Compound; Symmetry; Functional; Volume per atom [A^3/atom]
C32H18F4; P-1; r²SCAN+rVV10; 10
KPdScCl6; P312; r²SCAN+rVV10; 27
Mn2SiO5; Pnnm; r²SCAN+U; 12
LaMg6Zn6; Immm; DFT-r2SCAN; 19
CsCo2InCl8; R-3; r²SCAN+U+rVV10; 26
Rb2RhTe3O12; R-3m; DFT-r2SCAN; 14
TiTaCAs; P-6m2; DFT-r2SCAN; 14
CoNiAs4; P2/m; DFT-r2SCAN; 16
Ti6Os7Al16; Fm-3m; DFT-r2SCAN; 15
AgBiMo4O14; I4; DFT-r2SCAN; 16
Ac2MgHfS6; P21/c; DFT-r2SCAN; 24
Rb3SBr; Pnma; r²SCAN+rVV10; 38
KNaLaBiO5; P4/nmm; DFT-r2SCAN; 17
Sr2IrSbN; P4/mmm; r²SCAN+rVV10; 24
K3ZnNi2F9; P4/mmm; r²SCAN+U; 13
Ba2GaSnN; P21/m; r²SCAN+rVV10; 29